{"compound": "ZB indium(III) phosphide", "system": "P-on-In antisite paired with a S-on-P substitution, charge +1, atom: P with 3 P at 2.25 Å, part of the defect", "method": "PBEsol ΔSCF on r2SCAN geometries", "remark": "such values missed their lab check, which had only other elements; one k-point can split like atoms by about 0.3 eV", "P 2p core-electron binding energy shift (ΔCEBE) relative to the pristine lattice [eV]": 1.70}